Computed values

Ge vacancy close to the interface of a Si0.5Ge0.5 epilayer pseudomorphically strained to Si(001), d_int = 4.9 Å in Si0.5Ge0.5 (interface #1), 1NN shell: 2 Ge, 2 Si by r²SCAN (remark: one site in one model; the same calculation in HSE06 missed its lab check) → transition level above valence band of Si0.5Ge0.5 (0/-1) 0.18 eV, transition level above valence band of Si0.5Ge0.5 (-1/-2) 0.30 eV
interstitial H defect in the near-interface region of a HfO2/SiO2/Si0.5Ge0.5(001) stack with the Si0.5Ge0.5 strained to match Si, 0.3 Å into the Si0.5Ge0.5 from interface 1, the upper (001) face of Si0.5Ge0.5 against SiO2, bonded to 1 Ge + 1 Si at charge +1, bonded to 1 Si at charge -1 by HSE06 (remark: one site in one model; a metastable level; a lower state of another sort isn't counted; this method missed its lab check) → transition level above valence band of Si0.5Ge0.5 (0/-1) 0.21 eV, transition level below conduction band of Si0.5Ge0.5 (0/-1) 0.53 eV, transition level above valence band of amorphous SiO2 (0/-1) 4.70 eV, transition level below conduction band of amorphous SiO2 (0/-1) 2.77 eV, transition level above valence band of amorphous HfO2 (0/-1) 3.92 eV, transition level below conduction band of amorphous HfO2 (0/-1) 1.64 eV